At the r²SCAN level, RbAgIn2O4 [No. 187] shows a magnetic moment of 0.00 μB per atom.
At the r²SCAN level, Li2UW2O10 [No. 2] shows a K0 of 31 GPa.
According to r²SCAN, Hf5Rh2In4 [No. 55] has a K0 of 126 GPa.
According to r²SCAN, NiPt [No. 166] has a magnetic moment of 0.55 μB per atom. In the lab, NiPt (disordered, Fm-3m) shows a saturation moment per atom of 0.25 μB (disordered, vibrating sample magnetometer).